At the PBEsol on r²SCAN+rVV10 geometries level, rutile-phase TiO2 doped substitutionally with 1 Al in place of Ti and interstitially with 1 Li per 8 formula units (lowest-energy configuration found, relaxed to zero stress, space group P1, parent rutile axes with a ≤ b) (remark: not checked against measurements) shows a mean Born dynamical charge of oxygen in the a direction of -2.68 e, a site-averaged b-axis Born effective charge of oxygen of -2.81 e, a Born effective charge along c averaged over all O ions of -3.35 e, a mean Born dynamical charge of lithium in the a direction of 0.93 e, a site-averaged b-axis Born effective charge of lithium of 1.03 e and a Born effective charge along c averaged over all Li ions of 1.13 e. At the HSE06+rVV10 on r²SCAN+rVV10 geometries level, lone tin atom on a free-standing one-layer 1H-WS2 membrane with a small pore of two neighbouring missing S columns (as-landed position, N_sheet = 77 with PBC) shows an ε_HOMO relative to E_vac on the atom's side of -5.90 eV and a LUMO energy relative to the vacuum level on the atom's side of -4.78 eV. At the ωB97X-D3(BJ) level, gaseous Ga(MeCp)Me⁻ (singlet, rearranged, anion of: methyl(methylcyclopentadienyl)gallium) shows a zero-point vibrational energy of 3.903 eV. According to r²SCAN with semicore states, an O atom (bonded to 2 In and 2 Zn at 1.91 to 2.49 Å) in reduced-density amorphous InGaZnO4 (ρ = 5.53 g cm⁻³) (defect-free, melt-quenched sample 7) (remark: such values missed their lab check; a learned potential made the glass) has a nuclear quadrupole coupling constant C_Q of ¹⁷O of 2.98 MHz. According to HSE06, interstitial hydrogen near the 4H-SiC(1-100)/SiO2 interface (z = 0.9 Å into a-SiO2 (z = 0 at interface 1), nearest bonded atoms 1 O at q = +1 and 1 O at q = -1) (remark: one site in one model; the H stays a proton, with its electrons on the stack's own atoms; this method missed its lab check) has an effective Hubbard correlation energy U of the defect at charge 0 of -0.05 eV. According to DD-r²SCAN, the O vacancy complexed with F substituting for O in β-gallium oxide in C2/m (lowest-energy configuration for each charge state) (remark: the pair may not be bound; its two charges lie on unlike sites or axes; not checked against measurements) has an E(+3/+1) - E_VBM of 2.94 eV, a pressure coefficient of ε(+3/+1) − E_V of -19 meV/GPa and a rate of change with pressure of E_C − E_T for the (+3/+1) level of 64 meV/GPa. At the r²SCAN level, LuCuSi in P63/mmc (r2SCAN structure) shows a Sharvin conductance per unit area through the (0001) plane of 0.238 ×10¹⁵ S/m², a Sharvin conductance per unit area through the (10-10) plane of 0.336 ×10¹⁵ S/m², a Sharvin conductance per unit area through the (11-20) plane of 0.343 ×10¹⁵ S/m² and a Sharvin conductance per unit area through the (10-11) plane of 0.327 ×10¹⁵ S/m². According to r²SCAN+rVV10, a vacuum-separated ZrO2 (110) slab containing 6 cation planes and constructed from the tetragonal structure (space group P42/nmc) (Miller indices refer to a 3.6 × 3.6 × 5.2 Å cell, 2 O per 26 Å² cell on each surface replaced by 2 F each) (remark: the same calculation in HSE06 missed its lab check; it may have no barrier to the lower form; only metastable; the k-mesh can miss a band edge) has a bulk-referenced ionization potential on the side with the higher vacuum level of 8.30 eV and an E_vac − E_VBM(bulk) on the side with the lower vacuum level of 8.18 eV. At the r²SCAN+rVV10 level, Pd/1H-MoTe2 free-standing monolayer with one Te2 double vacancy, both Te atoms of a column removed (one Pd atom) (in its adsorbed configuration) shows a q_Bader(Pd) of -0.25 e, a m_Hirshfeld(Pd) of 0.00 Bohr magnetons, a total magnetisation of 0 Bohr magnetons and a distance of closest approach between Pd and Mo atoms of 2.69 angstrom. According to PBEsol, monoclinic (P21/c) ZrO2 with Ba on 6.25% of the cation sites and compensating vacancies on 3.12% of the O sites (clamped to the polar phase's (111) plane at +2% biaxial strain, in its own lowest orientation, one quasi-random Zr30Ba2O62 cell) (remark: not checked against measurements) has a mean static dielectric constant at fixed strain of 22.3, an ε_⊥ at constant strain (long axis ≈55°, twofold axis ≈55° to the film normal, normal within the obtuse monoclinic angle) of 23.4, a mean high-frequency relative permittivity of 5.39, a minimum principal value of the static relative permittivity tensor at fixed strain of 18.7, an intermediate principal value of the clamped static dielectric tensor of 23.8 and a highest principal component of the static clamped-strain permittivity of 24.3. According to harmonic transition-state theory on r²SCAN+rVV10//rev-vdW-DF2, surface decomposition of Al(C2H5)Cl2* to Al(C2H5)Cl* + Cl* on the Al termination of Al3Ta(110) (remark: the same calculation in rev-vdW-DF2 missed its lab check on barriers) has a 200 °C forward rate constant, log10(k/s⁻¹) of 7.1, a 300 °C forward rate constant, log10(k/s⁻¹) of 8.2, a 400 °C forward rate constant, log10(k/s⁻¹) of 8.9, a base-10 logarithm of the per-site reverse rate constant in s⁻¹ at 300 °C and unit coverages of 12.1 and a log10 of the reactive sticking coefficient at 300 °C of 0.0. At the PBEsol level, adsorbed Cu cluster of size n = 4 on Ru(0001) (lowest-energy structure found, unreacted with the surface) (remark: the same calculation in r2SCAN+rVV10 missed its lab check) shows a cluster binding energy per atom vs. separated adatoms on the surface (positive = bound) of 0.25 eV, a reaction energy for cluster(N) → cluster(N−1) + isolated adatom, all adsorbed of 0.36 eV, a per-atom energy with the bulk metal as zero of 0.21 eV, a binding energy per atom relative to free atoms (positive = bound) of 3.87 eV and an E_2 + E_2 − E_N (adsorbed clusters, N the total number of atoms) of 0.58 eV. According to HSE06 on r²SCAN geometries, a Zn atom (with a share of the trapped electrons; neighbours O at 1.94, 2.03 and 2.20 Å; nearest metal Ga at 2.57 Å; 1.75 Å from the defect) at an O vacancy (charge 0; the missing O was bonded to 2 Ga and 2 Zn; nearest metals Zn at 1.7 Å, Ga at 1.8 Å, Ga at 1.8 Å, Zn at 2.6 Å and Zn at 3.1 Å) in non-crystalline Ga-Zn oxide of metal composition Ga:Zn = 1:1 (remark: such values missed their lab check; a learned potential made the glass) has a zinc-67 quadrupolar coupling C_Q of 20.9 MHz and a quadrupolar asymmetry parameter η_Q of 0.76. According to harmonic transition-state theory on RPBE//rev-vdW-DF2, the reaction TiBr* → Ti* + Br* on Si-terminated TiSi(210) (axes b < c < a) has a 200 °C forward rate constant, log10(k/s⁻¹) of -0.1, a 300 °C forward rate constant, log10(k/s⁻¹) of 2.1, a 400 °C forward rate constant, log10(k/s⁻¹) of 3.6 and a base-10 logarithm of the per-site reverse rate constant in s⁻¹ at 300 °C and unit coverages of 11.2. At the r²SCAN level, the O interstitial at the coincidence-lattice interface between tetragonal WSi2(110) and Si-terminated 3C-SiC(111) (Γ = 1/0.71 atoms/nm², 4:9 interface supercell, twisted by 0.2°, SiC lattice strained -1.7% and -2.5%) (remark: this method missed its lab check; an idealized interface, with no sites tried inside the SiC; includes a transfer of charge that parted faces wouldn't have) shows a Rice-Wang change in work of separation per solute atom, solute on the SiC fracture surface (negative if embrittling) of -0.77 eV and a change in interfacial work of separation ΔW_sep per area, solute on the SiC side after fracture of -0.17 J m⁻². According to transition-state theory on rev-vdW-DF2//r²SCAN+rVV10, the reaction Hf(OtBu)4 → C16H35HfO4* + H* (by C-H scission; Hf(OtBu)4 = tetrakis(tert-butoxo)hafnium) at a full inhibitor layer of (dimethylamino)trimethylsilane (bound by SiMe3(NMe2) → SiC5H14N* + ½ H2; 2.0 per nm²) on bare W(110) (1.48 nm² cell, gas at 10 Pa) (remark: not checked against measurements; with estimated vibrations) has an activation energy for reaction out of the adsorbed state from the Arrhenius equation at 250 °C of 1.61 eV, a log10 of the rate constant from the adsorbed state in s⁻¹ at 250 °C of -5.7, a log10 of the back-reaction rate constant in s⁻¹ at 250 °C of 3.3 and a log10 of the reactive sticking coefficient at 250 °C of -21.5. At the rev-vdW-DF2 level, the reaction Mo((CH3)3CN)2Cl2* → Mo(CH3C(CH2)(CH3)N)((CH3)3CN)Cl2* + H* on Mo(110) precovered with 6.8 N per nm² (1.75 nm² cell) (remark: this method missed its lab check on clean surfaces' barriers; the surface itself rearranges; the layer rearranges into a higher form than its reference, and a lower one may exist; the clean surface's cell may differ in width) shows a ΔΔE_TS (covered − clean, each vs. gas phase) of 2.55 eV. According to transition-state theory on r²SCAN+rVV10, tetrakis(dimethylamido)hafnium adsorbed on a full inhibitor layer of butanethiol (bound by BuSH + OH* → C4H9S* + H2O; 3.1 per nm²), less one molecule per cell, on a-Ta2O5 with an OH site density of 4.7 sites/nm² (supercell area 1.27 nm², p_gas = 10 Pa) (remark: not checked against measurements; one patch of a glass that a learned potential made; the slab has a lower form; with estimated vibrations) has a common logarithm of the fraction of sites occupied by the intact molecule at equilibrium at 250 °C, disregarding reactions of -6.6. At the r²SCAN with a full core hole level, an O atom (neighbours Ga at 1.92 Å (which has 4 O), In at 2.07 Å (5 O), In at 2.24 Å (6 O)) in non-crystalline In-Ga oxide of metal composition In:Ga = 3:1 (melt-quench model no. 3, without defects, 1 eV smearing, energy calibration from the experimental ZnO peak position) (remark: not checked against measurements; a learned potential made the glass) shows an O K-edge σ_abs at peak 1 of 2 of 1.01 Mb and a σ_abs at O K-edge peak 2 of 2 of 0.92 Mb. At the HISS level, a substitutional Cl dopant in silicon-I (M_tot = 1 μ_B at q = +2, M_tot = 0 μ_B at q = +1) (remark: the spin is unsure; may be a broken-symmetry spin state; such values missed their lab check) shows a Franck–Condon shift d_FC in charge state +2, from the geometry of charge state +1 of 0.15 eV, a Huang–Rhys factor S for relaxation in charge state +2 from the geometry of charge state +1 of 10, a 1D effective phonon energy ħΩ, charge +2, +2/+1 CCD of 15 meV, a Franck–Condon shift d_FC in charge state +1, from the geometry of charge state +2 of 0.17 eV, a Huang–Rhys factor S for relaxation in charge state +1 from the geometry of charge state +2 of 10 and a 1D effective phonon energy ħΩ, charge +1, +2/+1 CCD of 17 meV. According to r²SCAN, H in an interstitial position complexed with P substituting for Si in β-silicon nitride (charge 0, Cs symmetry, local vibrational mode: the 3rd highest of 3, mostly of atoms other than the defect's H, in a phonon gap) (remark: its lab check passed, but had no case like this) has a harmonic frequency shift on replacing the defect's hydrogen with deuterium of -5.6 cm^-1 and a harmonic isotopic frequency ratio ω_H/ω_D (D substituted for the H atom of the defect) of 1.007. According to DD-PBE0 + transition-state theory with r²SCAN prefactors, an O vacancy in amorphous In-Ga oxide (In:Ga = 1:2) (180-atom sample no. 1) (remark: a learned potential made the glass; not checked against measurements; a lower path may be missing) has a log10 of the defect diffusion coefficient in cm²/s at 100 °C, with the Fermi level at the CBM and trapping at charge 0 of -23.7, a log10 of the defect diffusion coefficient in cm²/s at 200 °C, with the Fermi level at the CBM and trapping at charge 0 of -18.5, a log10 of the defect diffusion coefficient in cm²/s at 300 °C, with the Fermi level at the CBM and trapping at charge 0 of -15.1 and a log10 of the defect diffusion coefficient in cm²/s at 400 °C, with the Fermi level at the CBM and trapping at charge 0 of -12.8. According to r²SCAN+rVV10, SiMe3(NEt2) adsorbed on bare Cu(111) (molecular adsorption, coverage 1.14 nm⁻²) (remark: this method missed its lab check) has an E_slab+ads − E_slab − E_ads,free of -0.90 eV. At the r²SCAN level, AlN in the flat-layer P6_3/mmc-type hexagonal structure (planarity imposed), with Ca on 12.5% and Hf on 12.5% of cation sites (fully relaxed, single Al36Ca6Hf6N48 SQS) (remark: not checked against measurements) shows an energy referenced to the wurtzite polymorph of 175.1 meV per formula unit.